First-principles data

LDA on r2SCAN+rVV10 geometries gives a free-standing (101) slab of tetragonal (P42/nmc) Hf0.5Zr0.5O2 with 6 cation layers (Miller indices w.r.t. a = 3.6, b = 3.6, c = 5.2 Å, alternating Hf/Zr planes, clean, 1 V_O and 2 Dy_Hf per 45 Å², subsurface dopants (cation layer 2)) (remark: not checked against measurements) a dopant solution energy per Dy atom, bixbyite Dy2O3 consumed and monoclinic HfO2 released of -0.766 eV per Dy and a dopant-induced shift in the vacuum-level step ΔE_vac (dopant side minus far side) of -1.01 eV.